DFT results

Formula, Symmetry, Case, experimental value, Method, Remark, Refractive index n, Birefringence
rutile MgF2, P42/mnm, -, "refractive index = 1.38 (approximate), size of the birefringence = 0.012 (single crystal, green light, optically positive)", B3LYP, "of the electrons alone, at long wavelengths", 1.38, 0.0126
rock-salt magnesium monosulfide, -, r2SCAN-optimized structure, "refractive index = 2.271 (at 589 nm, 298 K)", "r2SCAN with independent particles and HSE06's gap, at long wavelengths", -, 2.25, 0.000
CaC2-type barium dioxide, -, cell and ions relaxed in r2SCAN+rVV10, "refractive index = 1.775 (at 589 nm, middle principal value)", r²SCAN, "of the electrons alone, at long wavelengths", 1.84, 0.0768
monoclinic GaTe, C2/m, on the r2SCAN+D4 structure, -, r²SCAN, "of the electrons alone, at long wavelengths", 2.91, 0.392
bromellite (beryllium monoxide), -, -, "refractive index = 1.72 (hexagonal, at 589 nm), size of the birefringence = 0.014 (single crystal)", HSE06+D3, "of the electrons alone, at long wavelengths", 1.71, 0.0157
natisite-type TiLi₂GeO₅, -, -, -, revPBE, "of the electrons alone, at long wavelengths", 1.90, 0.125
zinc-blende aluminium arsenide, F4̄3m, r2SCAN-optimized structure, "refractive index = 3.178 (zincblende, 298 K, at band-gap photon energy)", PBEsol, "on the structure from r²SCAN, of the electrons alone, at long wavelengths", 3.09, 0.000
stibnite diantimony trisulfide, -, -, "refractive index = 4.49 (stibnite, single crystal, at 589 nm, smaller of two measured principal indices), size of the birefringence = 0.61 (stibnite, single crystal, at 610 nm, difference of two measured principal indices)", r2SCAN0, "of the electrons alone, at long wavelengths", 2.88, 0.893